Crystal  System  Method  Remark  E<sub>a</sub>(molecular desorption, 250 °C) in the Arrhenius rate law [eV]  log10[k<sub>des</sub>,mol (s⁻¹)] at 150 °C  log10[k<sub>des</sub>,mol (s⁻¹)] at 250 °C  log10[k<sub>des</sub>,mol (s⁻¹)] at 350 °C
amorphous HfO2 with 6.7 OH per nm²  HfCl4 adsorbed on a full inhibitor layer of phenylphosphonic acid (bound by PhPO3H2 + OH* → PC6H5O3* + H* + H2O; 3.3 per nm²), less one molecule per cell,, 1.19 nm² cell  transition-state theory on HSE06-D3(BJ)//r²SCAN+rVV10  not checked against measurements; one patch of a glass that a learned potential made; with estimated vibrations  1.59  -1.3  2.4  4.8